Simulation summary

crystal, space group, experimental value, method, remark, theoretical energy gap [eV]
Bi₂MgSnO₈, No. 44, -, HSE06 hybrid DFT, -, 0.91
Ba(O₂)₃, No. 15, -, HSE06 hybrid DFT, -, 1.23
Nb15Fe16Sb16, I-43m, -, DFT (PBEsol), -, 0.00
HgZnAs4, C2, -, r2SCAN meta-GGA, -, 0.62
LiAl(SeO4)2, C2, -, r2SCAN meta-GGA, -, 4.77
ScNbF₇, No. 4, -, HSE06+D3, -, 2.99
PZT 75/25, No. 107, -, HSE06 hybrid DFT, -, 3.28
Nb₅S₂, No. 139, -, r²SCAN+rVV10, -, 0.00
pyrochlore Hg₂Ru₂O₇, -, -, HSE06 hybrid DFT, -, 1.07
YCoHfN3, C2/m, -, r2SCAN meta-GGA, -, 0.00
InTi₃N₅, No. 2, -, r2SCAN meta-GGA, -, 0.00
CoPd₂Pt, No. 187, -, r2SCAN meta-GGA, -, 0.00
LaMn₂Ge₂, No. 139, -, r2SCAN meta-GGA, -, 0.00
TiReO4, I41md, -, HSE06 hybrid DFT, -, 0.00
Ba₂Sm₂Mn₄O₁₁, No. 72, -, r2SCAN meta-GGA, 4f levels left out, 1.05
Sr₃VO₅, No. 129, -, r²SCAN+U, -, 0.00
Be₂Al₂O₅, No. 15, -, HSE06 hybrid DFT, -, 8.27
CaZnOTe, P63mc, -, r2SCAN meta-GGA, -, 2.15
SrLaPt, No. 59, -, r²SCAN+rVV10, -, 0.00
Tl2MgSnTe4, P2/m, -, r²SCAN+rVV10, -, 0.00
InZr₃N₅, No. 8, -, r2SCAN meta-GGA, -, 1.14
wurtzite magnesium telluride, -, "band gap = 3.49 eV (β, wurtzite, direct)", HSE06 hybrid DFT, -, 3.37
AgHg₂GaS₄, No. 82, -, HSE06 hybrid DFT, -, 1.11
CoScZrO₅, No. 9, -, r²SCAN+U, -, 2.57